At the EAM (force field) level, intermetallic PdNiAu6 in I4/mmm (remark: without LO-TO splitting) shows a highest Γ-point phonon frequency of 168 cm^-1.
At the DFT (PBEsol) level, the vanadium gold aluminum carbide V4AuAlC2 in P-6m2 (remark: without LO-TO splitting) shows a highest Γ-point phonon frequency of 728 cm^-1.
According to SevenNet-0 (machine-learned potential), Hf5ZrN2 in C2 (remark: without LO-TO splitting) has a highest Γ-point phonon frequency of 485 cm^-1.
At the rVV10 level, BrC6Cl4NO in P21 (remark: without LO-TO splitting) shows a highest Γ-point phonon frequency of 1495 cm^-1.
According to MACE-MPA-0 (machine-learned potential), ordered YAgHf0.5Zr0.5S4 in C2/m (remark: without LO-TO splitting) has a highest Γ-point phonon frequency of 327 cm^-1.
According to PET-MAD-S 1.6 (machine-learned potential), the barium zinc silicide BaZn2Si in P63/mmc (remark: without LO-TO splitting) has a highest Γ-point phonon frequency of 246 cm^-1.
According to DFT (PBEsol), CoHO3Sr2 in Immm (remark: without LO-TO splitting) has a highest Γ-point phonon frequency of 1009 cm^-1.
At the HSE06+D3 level, tetragonal CHN (pressurized to 0.5 GPa) (remark: without LO-TO splitting) shows a highest Γ-point phonon frequency of 3206 cm^-1.